Simulation summary

Task: estimate the PET-MAD-S 1.6+D3(BJ) (machine-learned potential) result for KRbBr2F2 (Cmme, #67) (2/2 superlattice).
Answer: volume 24.8 Å³/atom

Task: estimate the PBEsol result for LaYMnRh2 (Pmmn, #59) (2/2 superlattice).
Answer: volume 20.2 Å³/atom

Q: What does MEAM (force field) give for MnCoFe2 (P4/mmm, #123) (4/4 superlattice)?
A: The volume is 11.8 Å³/atom.

Task: estimate the SevenNet-0 (machine-learned potential) result for Ta2CoAgCu4 (Pmm2, #25) (1/1 superlattice).
Answer: volume 13.7 Å³/atom